Simulation summary

Calculations on a Cr atom occupying a Te lattice site (Cr_Te) in alpha-O2Te (1 in every 8 substituted) with HSE06 hybrid DFT yield a substitution energy of -1.56 eV. Calculations on a neutral Sc vacancy (6-fold site) in CsSc3Cu2Te6 (C2/m) (36-atom cell, from the pure elements) with r2SCAN meta-GGA (remark: doubtful) yield an E_f of 4.92 eV.